Simulation summary

| compound | system | method | remark | Δ<sub>r</sub>G(200 °C, 1 bar) [kJ mol⁻¹] | Δ<sub>r</sub>G(300 °C, 1 bar) [kJ mol⁻¹] | Δ<sub>r</sub>G(400 °C, 1 bar) [kJ mol⁻¹] |
|---|---|---|---|---|---|---|
| protolytic ligand exchange Rh(Me-amd)(CO)<sub>2</sub> + HCl → RhCl(CO)<sub>2</sub> + HMe-amd in the gas phase | HMe-amd: N,N'-dimethylacetamidine, Me-amd: N,N'-dimethylacetamidinate | ωB97M-V//ωB97X-D3(BJ) | this method missed its lab check on transition metals' reaction enthalpies | 18.2 | 12.1 | 6.0 |